Simulation summary

We ran ωB97M-V/C-PCM//B3LYP-D4 on neutral Si–Ge bond hydrolysis in SiF3–Ge(GeH3)3 (SiGe cluster model) in water (3 additional explicit water molecules, pure water, associative mechanism) (remark: this method missed its lab check) and found that its Gibbs energy change ΔG for forming the prereaction complex from the separated reactants at 25 °C is 28.7 kJ mol⁻¹, its activation free energy ΔG‡ from the isolated reactants to TS1 at 25 °C (H transfer with formation of the Si-O bond) is 50.4 kJ mol⁻¹, its relative free energy ΔG of the adduct IM1 at 25 °C (separated reactants taken as zero) is 32.6 kJ mol⁻¹, its ΔG(isolated reactants → transition state 2) for cleavage of the Si–Ge bond at 25 °C is 88.5 kJ mol⁻¹, its second-intermediate free energy referenced to the free reactants (bond broken, entering group bonded to the centre, 25 °C) is 64.8 kJ mol⁻¹ and its product-complex free energy at 25 °C, referenced to the free reactants is -51.5 kJ mol⁻¹.

We ran ωB97M-V/C-PCM//B3LYP-D4 on the aqueous cleavage of the Ge-Ge bond of Ge(GeH3)(OH)2-GeH3 (a cluster model of germanium) by HF2⁻ (no further explicit waters, etchant at 1 mol/L, associative path) (remark: this method missed its lab check; with so few waters the separated reactants lie too high, so the etchant seems too reactive) and found that its Gibbs energy change ΔG for forming the prereaction complex from the separated reactants at 25 °C is 2.7 kJ mol⁻¹, its Gibbs energy of activation Δ‡G for TS1 measured from the isolated reactants (formation of the Ge-F bond, 25 °C) is 47.0 kJ mol⁻¹, its relative free energy ΔG of the adduct IM1 at 25 °C (separated reactants taken as zero) is 16.4 kJ mol⁻¹, its second-intermediate free energy referenced to the free reactants (bond broken, entering group bonded to the centre, 25 °C) is 85.4 kJ mol⁻¹, its relative free energy of TS3 (2 H transfers, 25 °C, isolated reactants = 0) is 95.5 kJ mol⁻¹ and its product-complex free energy at 25 °C, referenced to the free reactants is -27.2 kJ mol⁻¹.

We ran ωB97M-V/SMD//B3LYP-D4 on the aqueous cleavage of the Sn-O bond of Sn(OH)3-OGa(OH)2(H2O) (a cluster model of an oxide of In, Ga, Zn or Sn, such as IGZO or ITO) by water (hydrolyzed in pure water, 3 more waters included explicitly) (remark: this method missed its lab check; includes the metal's uptake of water; the metal may hold too few waters; forms with a further bridge, which can be much lower, were left out) and found that its Gibbs energy change ΔG for forming the prereaction complex from the separated reactants at 25 °C is -72.0 kJ mol⁻¹ and its product-complex free energy at 25 °C, referenced to the free reactants is -53.6 kJ mol⁻¹.

We ran PBE0-D3(BJ)/SMD//B3LYP-D4 on the breaking of the Si-O bond in a cluster model of SiO2, Si(OH)2F-OSiH3, on reaction with F⁻ in the aqueous phase (etchant 1 mol dm⁻³, 1 additional explicit solvent water, associative mechanism) (remark: this method missed its lab check; with so few waters the separated reactants lie too high, so the etchant seems too reactive) and found that its Gibbs energy change ΔG for forming the prereaction complex from the separated reactants at 25 °C is -29.7 kJ mol⁻¹, its Gibbs energy of activation Δ‡G for TS1 measured from the isolated reactants (formation of the Si-F bond, 25 °C) is -4.5 kJ mol⁻¹, its Gibbs free energy change for forming the intermediate adduct from the separated reactants at 25 °C is -33.7 kJ mol⁻¹, its ΔG_TS2 (Si-O breaking + H transfer, T = 25 °C, relative to the free reactants) is 22.4 kJ mol⁻¹ and its product-complex free energy at 25 °C, referenced to the free reactants is -24.4 kJ mol⁻¹.

We ran PBE0-D3(BJ)/SMD//B3LYP-D4 on the Si–N bond-breaking reaction between H2F3⁻ and a cluster mimicking silicon nitride (Si(NH2)2(OH)-NH2) under aqueous conditions (associative pathway, 3 additional explicit waters, etchant concentration 1 mol/L) (remark: this method missed its lab check) and found that its Gibbs energy change ΔG for forming the prereaction complex from the separated reactants at 25 °C is -6.8 kJ mol⁻¹, its Gibbs energy of activation Δ‡G for TS1 measured from the isolated reactants (formation of the Si-F bond, 25 °C) is 16.1 kJ mol⁻¹, its relative free energy ΔG of the adduct IM1 at 25 °C (separated reactants taken as zero) is -42.3 kJ mol⁻¹, its relative Gibbs energy of the adduct INT2 (25 °C, separated reactants as zero) is -38.4 kJ mol⁻¹, its ΔG(isolated reactants → transition state 2) for cleavage of the Si–N bond at 25 °C is -23.9 kJ mol⁻¹ and its product-complex free energy at 25 °C, referenced to the free reactants is -90.9 kJ mol⁻¹.

We ran ωB97M-V/C-PCM//B3LYP-D4 on the splitting of the silicon–oxygen bond in Si(OH)F2-OH by the joint action of H3PO4 and the H3O⁺ cation in water (3 additional explicit water molecules, 1 M preassociated etchant, associative pathway) (remark: this method missed its lab check) and found that its Gibbs energy change ΔG for forming the prereaction complex from the separated reactants at 25 °C is 40.0 kJ mol⁻¹, its Gibbs energy of activation Δ‡G for TS1 measured from the isolated reactants (formation of the Si-O bond, 25 °C) is 54.8 kJ mol⁻¹, its relative free energy ΔG of the adduct IM1 at 25 °C (separated reactants taken as zero) is 32.4 kJ mol⁻¹, its Gibbs energy ΔG of transition state 2 (transfer of hydrogen) relative to the infinitely separated reactants at 25 °C is 55.1 kJ mol⁻¹, its relative Gibbs energy of the adduct INT2 (25 °C, separated reactants as zero) is 49.4 kJ mol⁻¹ and its Gibbs free energy change from the isolated reactants to transition state 3 (silicon–oxygen bond scission) at 25 °C is 50.2 kJ mol⁻¹.

We ran ωB97M-V/SMD//B3LYP-D4 on aqueous-phase Si–O bond scission in the SiO2 model cluster Si(OSiH3)3-OH by H2O with the assistance of F⁻ (associative pathway, 3 additional explicit waters, etchant concentration 1 mol/L) (remark: this method missed its lab check) and found that its Gibbs energy change ΔG for forming the prereaction complex from the separated reactants at 25 °C is 17.1 kJ mol⁻¹, its G_rel of the 1st TS (Si–O formation with 2-fold H transfer, 25 °C, separated reactants as reference) is 72.4 kJ mol⁻¹, its relative free energy ΔG of the adduct IM1 at 25 °C (separated reactants taken as zero) is 56.2 kJ mol⁻¹, its Gibbs free energy change from the isolated reactants to the second transition state (involving 2 H transfers) at 25 °C is 69.4 kJ mol⁻¹, its relative Gibbs energy of the adduct INT2 (25 °C, separated reactants as zero) is 52.5 kJ mol⁻¹ and its Gibbs free energy change from the isolated reactants to transition state 3 (silicon–oxygen bond scission) at 25 °C is 54.4 kJ mol⁻¹.

When H3PO4 attack on a TaO(OH)2-OTaO(OH)2 cluster representing Ta2O5 with Ta–O bond rupture in aqueous medium (4 extra explicit H2O, [etchant] = 1 M, incoming ligand coordinates to the metal first) is calculated with LC-ωPBE-D3(BJ)/SMD//B3LYP-D4 (remark: this method missed its lab check; includes the metal's uptake of water; the metal may hold too few waters; forms with a further bridge, which can be much lower, were left out), the Gibbs energy change ΔG for forming the prereaction complex from the separated reactants at 25 °C is -120.2 kJ mol⁻¹, the Gibbs energy of activation Δ‡G for TS1 measured from the isolated reactants (formation of the Ta-O bond, 25 °C) is -78.0 kJ mol⁻¹, the G(first intermediate) − G(separated reactants) at 25 °C (intermediate with the bond intact and a new non-water group on the metal) is -132.4 kJ mol⁻¹, the ΔG‡(TS2) with respect to the separated reactants for Ta–O bond formation at 25 °C is -95.4 kJ mol⁻¹, the relative free energy of the bond-intact second intermediate bearing a new non-aqua ligand on the metal (25 °C, sum of isolated reactants set to zero) is -121.0 kJ mol⁻¹ and the ΔG(separated reactants → H-transfer TS3) at 25 °C is -91.4 kJ mol⁻¹.

When the aqueous cleavage of the Ge-O bond of Ge(OH)3-OGe(OH)3 (a cluster model of GeO2) by H3PO4 (2 further explicit waters, etchant at 1 mol/L, associative path) is calculated with ωB97M-V/C-PCM//B3LYP-D4 (remark: this method missed its lab check), the Gibbs energy change ΔG for forming the prereaction complex from the separated reactants at 25 °C is 6.4 kJ mol⁻¹, the Gibbs energy of activation Δ‡G for TS1 measured from the isolated reactants (formation of the Ge-O bond, 25 °C) is 11.2 kJ mol⁻¹, the relative free energy ΔG of the adduct IM1 at 25 °C (separated reactants taken as zero) is 9.8 kJ mol⁻¹, the Gibbs energy ΔG of transition state 2 (transfer of hydrogen) relative to the infinitely separated reactants at 25 °C is 33.1 kJ mol⁻¹, the relative Gibbs energy of the adduct INT2 (25 °C, separated reactants as zero) is 14.6 kJ mol⁻¹ and the Gibbs free energy change from the isolated reactants to transition state 3 (germanium–oxygen bond scission) at 25 °C is 19.0 kJ mol⁻¹.

We ran ωB97M-V/C-PCM//B3LYP-D4 on the aqueous cleavage of the Ge-Ge bond of Ge(OGeH3)3-GeH3 (a cluster model of germanium under its native oxide) by HF (associative pathway, 3 additional explicit waters, etchant concentration 1 mol/L) (remark: this method missed its lab check) and found that its Gibbs energy change ΔG for forming the prereaction complex from the separated reactants at 25 °C is 30.4 kJ mol⁻¹, its G_rel of the 1st TS (Ge–F formation with 2-fold H transfer, 25 °C, separated reactants as reference) is 61.3 kJ mol⁻¹, its relative free energy ΔG of the adduct IM1 at 25 °C (separated reactants taken as zero) is 50.6 kJ mol⁻¹, its Gibbs free energy of TS2 (Ge–Ge bond cleavage) relative to the separated reactants at 25 °C is 170.5 kJ mol⁻¹, its second-intermediate free energy referenced to the free reactants (bond broken, entering group bonded to the centre, 25 °C) is 163.8 kJ mol⁻¹ and its relative free energy of TS3 (2 H transfers, 25 °C, isolated reactants = 0) is 153.2 kJ mol⁻¹.

When the aqueous cleavage of the Ge-Si bond of GeH(OH)2-SiH3 (a cluster model of SiGe) by HF with H3O⁺ (3 further explicit waters, etchant at 1 mol/L, its parts already together, associative path) is calculated with PBE0-D3(BJ)/SMD//B3LYP-D4 (remark: this method missed its lab check), the Gibbs energy change ΔG for forming the prereaction complex from the separated reactants at 25 °C is 5.1 kJ mol⁻¹, the G_rel of the 1st TS (Ge–F formation with 2-fold H transfer, 25 °C, separated reactants as reference) is 35.1 kJ mol⁻¹, the Gibbs free energy change for forming the intermediate adduct from the separated reactants at 25 °C is 6.6 kJ mol⁻¹, the G_rel of the second TS (Ge–Si bond rupture with 4 H transfers, 25 °C, isolated reactants = 0) is 167.8 kJ mol⁻¹ and the product-complex free energy at 25 °C, referenced to the free reactants is -1.9 kJ mol⁻¹.

When the Si-N bond-breaking reaction in wet etching of silicon nitride (modeled as a Si(NH2)2F-N(SiH3)2 cluster) by aqueous OH⁻ with N(CH3)4⁺ (3 additional explicit water molecules, 1 M preassociated etchant, associative pathway) is calculated with PBE0-D3(BJ)/SMD//B3LYP-D4 (remark: this method missed its lab check), the Gibbs energy change ΔG for forming the prereaction complex from the separated reactants at 25 °C is 27.2 kJ mol⁻¹, the activation free energy ΔG‡ from the isolated reactants to TS1 at 25 °C (H transfer with formation of the Si-O bond) is 45.4 kJ mol⁻¹, the Gibbs free energy change for forming the intermediate adduct from the separated reactants at 25 °C is -12.5 kJ mol⁻¹, the ΔG_TS2 (Si-N breaking + H transfer, T = 25 °C, relative to the free reactants) is 36.9 kJ mol⁻¹ and the product-complex free energy at 25 °C, referenced to the free reactants is -34.4 kJ mol⁻¹.